First-principles data

Q: What does r2SCAN give for N on Si's site next to a vacancy of Si in diamond cubic Si (Fd-3m) (in its lowest form at each charge)?
A: The relaxation volume ΔV_rel of the 0 charge state is -32.7 Å3, the (dE_f/dε_∥)_min over orientations, (001) biaxial strain, tension positive, q = 0 is 205 meV/%, the max. slope of formation energy vs. (001) biaxial tensile strain across orientational variants of the defect, charge 0 is 341 meV/%, the strain derivative of the defect formation energy for uniaxial stress along [110] (tensile strain positive), charge state 0, minimum over defect orientations is 17 meV/% and the maximum ∂E_form/∂ε over orientations, uniaxial tension along [110] with lateral relaxation, charge state 0 is 303 meV/%.

Q: What does RPBE give for Zr on Cu's site in θ-CuAl2 (I4/mcm) (remark: not checked against measurements)?
A: The relaxation volume ΔV_rel is 19.7 Å3, the slope of the defect formation energy versus biaxial strain in the (001) plane (tensile positive) is -6 meV/% and the formation energy change per unit tensile strain under [100] uniaxial stress is -2 meV/%.

Q: What does r2SCAN give for Ir on a lattice site (Ir_W) in tungsten (remark: the same calculation in PBEsol missed its lab check)?
A: The relaxation volume ΔV_rel is -1.3 Å3, the slope of the defect formation energy versus biaxial strain in the (110) plane (tensile positive) is 32 meV/% and the formation energy change per unit tensile strain under [100] uniaxial stress is 13 meV/%.

Task: estimate the r2SCAN result for interstitial O in Pd (Fm-3m) (most stable site, O next to 4 Pd) (remark: run without spin, though r2SCAN would give the crystal moments; rough, from a coarse k-mesh).
Answer: relaxation volume ΔV_rel 12.9 Å3

Q: What does RPBE give for Si on a lattice site (Si_Ag) in silver (remark: the same calculation in PBEsol missed its lab check)?
A: The relaxation volume ΔV_rel is -4.5 Å3, the slope of the defect formation energy versus biaxial strain in the (111) plane (tensile positive) is 24 meV/% and the formation energy change per unit tensile strain under [100] uniaxial stress is 3 meV/%.

Q: What does r2SCAN give for hydrogen displaced off-center from the molybdenum lattice site in cubic trimolybdenum silicide (No. 223)?
A: The point-defect relaxation volume from a 216-site supercell calculation is -4.1 Å3, the distance from the point-defect atom to the closest molybdenum atom is 1.88 angstrom, the displacement of the H defect atom from its site center is 1.36 angstrom and the Bader charge of the H defect atom is -0.40 e.

Task: estimate the r2SCAN (VASP) result for Y_Ga at the (111) CTB in cubic gallium arsenide (No. 216) (rotation-type twin, total supercell charge 0).
Answer: relaxation volume far from the fault 21.2 Å3

Q: What does r2SCAN give for a complex of interstitial H and a W-for-Hf substitution (Hᵢ–W_Hf) in monoclinic hafnium oxide (global-minimum configuration found for each charge state) (remark: not checked against measurements)?
A: The V_rel (q = +1, E_F = VBM) is -1.6 Å3 and the Ω_rel for q = +1 with E_F at the conduction-band minimum is -0.8 Å3.